crystal; symmetry; case; theory; result
Np₃Se₄; I-43d; uniaxial strain ∥ [001]: +1.2%; PBEsol; "electronic density of states near the Fermi level (within about 0.4 eV) 2.586 states/eV per atom; spin polarization near the Fermi level 96.11 %; maximum site-projected spin moment 3.773 Bohr magnetons; ΔE vs. the undeformed cell 1.368 meV atom⁻¹; uniaxial stress σ (positive in tension) 1.615 GPa"
Nb2V3Mo; R-3m; -1% biaxial strain in the (0001) plane; PET-OMAD-S (machine-learned potential); "ΔE vs. the undeformed cell 1.807 meV atom⁻¹; half-trace of the in-plane stress tensor (compression negative) -1.854 GPa"
Cr₃GaTiSe₈; R3m; parallel spins; r2SCAN; mean atomic volume 21.8 Å3/atom
Sn3P4; P-43m; +1.6% biaxial strain in the (111) plane; HSE06; "photon energy at which the absorption coefficient reaches 10 μm⁻¹ 2.202 eV; optical reflectance for 589 nm light 35.02 %; RI at 589 nm 3.859; optical extinction coefficient at a wavelength of 589 nm 0.378; RI at 193 nm 1.542; optical extinction coefficient at a wavelength of 193 nm 2.629"